Calculated properties

r2SCAN+SOC run on Ca2Pd3Sb2 (C2/m, No. 12), neutral Sb-on-Ca antisite defect, 28 atoms per supercell finished: density of states within about 0.4 eV of the Fermi energy = 0.373 states/eV per atom
optPBE-vdW run on ordered In0.2Ga0.2Al0.6P(100) surface (Imm2, No. 44), thickness t = 7.8 Å finished: ionization potential (IP) = 5.66 eV